Computed values

- YB₆ [Pm-3m], neutral interstitial C atom, 28-atom supercell, Y-rich conditions: r2SCAN meta-GGA formation energy 3.38 eV
- GaInPSb [R3m], (11-20) face, 6.4 Å slab: GGA-PBEsol electron affinity 4.66 eV
- MgGeSi₂O₆ [R3]: MS2 mean electron effective mass 1.19 electron masses
- AlBN₂, free-standing 2D crystal: r2SCAN meta-GGA calculated band gap 3.90 eV
- PtInGa [F-43m]: revPBE calculated band gap 0.00 eV
- Ti2HfCN2 [Imm2]: GGA-PBEsol lattice constant a 3.082 Å, lattice constant b 4.334 Å, lattice constant c 9.250 Å
- In2Ga2AlP5 [R3m]: GGA-PBEsol mean electron effective mass 0.10 electron masses
- CuBi2 [I4/mcm], (101) surface, 4.4 Å film: GGA-PBE work function 3.75 eV